Simulation summary

interstitial O in a-InGaZnO4 cooled at a rate of 270 K ps⁻¹, incorporated as peroxide when the defect charge is 0, one O forming bonds of 1.91 and 1.98 Å to Zn, the other of 1.91 Å to Ga and 2.16 Å to Zn
functional: r2SCAN
remark: a learned potential made the glass; not checked against measurements, and a related check on crystals missed; a single hole may be bound too weakly; one site in one model
(0/-) CTL below the CBM: 0.78 eV
(-/2-) CTL below the CBM: 1.07 eV
(0/-) CTL above the VBM: 0.74 eV
(-/2-) CTL above the VBM: 0.44 eV

silicon-I, Mn(Si), charge 0, spin 3/2, about C3v symmetry, nucleus: Si with 4 Si at 2.34 to 2.36 Å, 5.92 Å from the atom with the most spin, mean of 3 alike
functional: HSE06
remark: may be spin-contaminated
integrated spin magnetization in the atom's Voronoi volume: 0.006 electrons
s-orbital spin population in the atom's PAW sphere: 0.001 electrons
spin-up minus spin-down p occupation in the atom's PAW sphere: 0.002 electrons

isolated Co adatom at the A step of stepped Al(111) (square microfacet)
functional: transition-state theory on RPBE with r²SCAN+rVV10's prefactor
remark: the same calculation in r2SCAN+rVV10 missed its lab check on barriers; the adatom is metastable, as it's lower once it enters or rearranges the surface
rate constant k(25 °C) per path for terrace hops: 3e+09 s⁻¹
rate constant k(100 °C) per path for terrace hops: 1.2e+10 s⁻¹
rate constant k(250 °C) per path for terrace hops: 6.2e+10 s⁻¹
rate constant k(400 °C) per path for terrace hops: 1.5e+11 s⁻¹

intermetallic CaCuBi (P63/mmc), cell and coordinates from the r²SCAN meta-GGA
functional: r²SCAN + spin-orbit coupling + Boltzmann transport with a constant mean free path
remark: the same calculation in r2SCAN missed its lab check; without dispersion, so weakly bound layers or chains may lie too far apart; its Fermi surface is small, so slight doping could change this greatly; it has a gap, or nearly one, in some functional, so may be no metal; the mean Hall coefficient's sign depends on the scattering that is assumed; so anisotropic that a polycrystal's value can lie far from the mean
ordinary Hall effect (OHE) coefficient in a weak a-axis magnetic field at 295 K (negative for electrons): -257 ×10⁻¹⁰ m³/C
weak-field ordinary Hall constant at 295 K for a c-axis field (positive if hole-like): -23.9 ×10⁻¹⁰ m³/C
low-field ordinary Hall constant at 295 K, averaged over field directions (positive if hole-like): -179 ×10⁻¹⁰ m³/C

polar Pca2₁ ZrO2 containing Sc on 6.25% of cation sites together with compensating O-site vacancies on 1.56% of O sites, (111)-oriented film at -3% epitaxial strain, biaxial, one Zr30Sc2O63 special quasirandom structure, uniform switching through the t-phase
functional: HSE06 on r²SCAN+rVV10 geometries
remark: not checked against measurements; the path passes a structure below both polar states
transition-state energy for polarization switching, relative to the initial polar state: 11.2 meV per formula unit

NH3 on 1 ML fcc-site H preadsorbed on Co(0001), molecular adsorption, coverage 1.19 nm⁻²
functional: r²SCAN+rVV10
net Bader charge of the adsorbate: 0.10 e
Δφ upon adsorption: -1.10 eV
absolute Hirshfeld spin moment of the adsorbate: 0.03 μB

wurtzite GaN with 16.7% Gd on the cation sublattice, (0001) growth plane, +2% biaxial strain, disorder represented by a single quasi-random Ga40Gd8N48 supercell
functional: PBEsol
remark: not checked against measurements
static relative permittivity ε_r normal to c at constant strain: 12.02
ε_∥(0) for E ∥ c at fixed strain: 14.23

three-step thermal Mo ALD on Mo(110) (cyclopentadienylmolybdenum tricarbonyl hydride, then O3, then H2), doses: 10 Pa for 2 s then 100 Pa for 10 s then 100 Pa for 10 s, with 5 s purges
functional: a mean-field microkinetic model on rev-vdW-DF2 (worse than guessing on published processes)
remark: this model missed its lab check; the model has no sink for the precursor's carbon, so any that stays limits growth; no sign that the precursor is stable; saturation is unsure, as dense layers rebuild the surface; rests on which adsorbates are assumed to crowd each other; the precursor may go on decomposing, so the real window may end far lower; the film may be impure
top of the ALD temperature window over a 50 to 400 °C sweep: 400 °C

the aqueous cleavage of the Si-Si bond of SiH2(SiH3)-SiH3 (a cluster model of silicon) by H2F3⁻, 3 further explicit waters, etchant at 1 mol/L, associative path
functional: DLPNO-CCSD(T)/CBS//B3LYP-D4 plus ωB97M-V/SMD solvation
remark: this method missed its lab check
ΔG‡(25 °C, largest rise from reactants or any earlier minimum): 117.5 kJ mol⁻¹
common logarithm of the transition-state theory (TST) rate per bond per second in 1 molar etchant at 25 °C: -7.8

N-doped amorphous In-Ga-O (one N_O, In:Ga = 1:2), site: O, original coordination: 2 Ga (1.94, 1.97 Å) + 1 In (2.19 Å), Fermi level: CBM, reference states: ½N2 and ½O2
functional: HISS
remark: a learned potential made the glass; not checked against measurements, and a related check on crystals missed; a single hole may be bound too weakly; one site in one model
defect formation energy, q = 0: 4.78 eV

clean C54-TiSi2(001) surface, reaction aniline → C6H6N* + H* (by C-H scission), 1.57 nm² surface unit cell
functional: r²SCAN+rVV10
remark: this method missed its lab check on barriers; includes a rearrangement of the surface; the slab has a lower form
reaction barrier from the adsorbed state: 1.38 eV

CH3CHNC(CH3)NC(CH2)CH3 adsorbate on Ni-terminated δ-Ni2Si(100) (lattice axes b < a < c)
functional: rev-vdW-DF2
remark: this method missed its lab check on binding energies
adsorption free energy in the harmonic approximation at 200 °C and 10 Pa: -1.42 eV
adsorption free energy in the harmonic approximation at 300 °C and 10 Pa: -1.08 eV
adsorption free energy in the harmonic approximation at 400 °C and 10 Pa: -0.73 eV

P(NMe2)3 adsorbed on bare Cu(111), molecular adsorption, coverage 1.14 nm⁻²
functional: r²SCAN+rVV10
net Bader charge of the adsorbate: 0.15 e
Δφ upon adsorption: -1.88 eV

non-crystalline Al2O3 with 7.2 surface OH groups per square nanometer, reaction O-H* + Hf(NMe2)4 → O-Hf(NMe2)3* + HNMe2 (Hf(NMe2)4 = tetrakis(dimethylamido)hafnium) at a full inhibitor layer of bis(dimethylamino)dimethylsilane (bound by SiMe2(NMe2)2 + H* → SiC4H12N* + C2H7N; 1.8 per nm²), less one molecule per cell,, 1.11 nm² surface unit cell
functional: optB88-vdW//r²SCAN+rVV10
remark: not checked against measurements; one patch of a glass that a learned potential made; other bonds change too; the slab has a lower form
reaction energy before product desorption, relative to the separated reactants: -3.51 eV
net reaction energy with reactants and products at infinite separation: -1.80 eV

the reaction H2O* + O* → 2 OH* on Ru(10-15)
functional: r²SCAN+rVV10//rev-vdW-DF2
remark: the same calculation in rev-vdW-DF2 missed its lab check; the barrier may be too low, as DFT didn't follow the whole path
activation energy E_a (reference: reactants adsorbed separately): 0.53 eV

amorphous SiO2 with 1.4 free OH per nm², ligand transfer O* + PCl3 → O-PCl2* + Cl*, which hands Cl to a top Si atom (originally bonded to 4 O), 1.45 nm² cell
functional: rev-vdW-DF2//r²SCAN+rVV10
remark: not checked against measurements; one patch of a glass that a learned potential made; the site is in a strained three-membered ring; the surface is metastable, as it has a lower form
energy barrier from the adsorbed state: 1.38 eV
E_TS − E_separated reactants: 0.95 eV
E_a,rev: 2.22 eV
effective barrier, defined as the largest rise from any state to a later state: 1.38 eV